Simulation summary

Calculations on Cu substituting for Ni at the (110) twin boundary in MnP-type NiSi (substituting for Ni 2.9 Å from the boundary plane, one solute atom per 0.68 nm²) with r2SCAN (remark: not checked against measurements) yield an impurity segregation energy with respect to a substitutional lattice site in bulk NiSi (negative if bound) of -0.09 eV.